Calculated properties

Task: estimate the LC-ωPBE-D3(BJ)/SMD//B3LYP-D4 result for H3O⁺-assisted cleavage of the Mo–O bond by HF in water for the MoO2(OH)-OMoO2OH cluster model of MoO3 (3 extra explicit H2O, [preassociated etchant] = 1 M, via initial coordination of the entering group to the metal) (remark: this method missed its lab check; rough, as its top isn't a saddle; B3LYP-D4 and ωB97M-V disagree, so the saddle may be misplaced; the metal has fewer neighbors than in many solids, so may react far more easily than its film; the metal may hold too few waters; ωB97M-V's barriers on metals are below measured ones; forms with a further bridge, which can be much lower, were left out).
Answer: maximum Gibbs energy rise from the reactants or any minimum to a later transition state at 25 °C 36.1 kJ mol⁻¹ and per-bond log10 TST rate (rate in s⁻¹) for 1 M preassociated etchant at T = 25 °C 6.5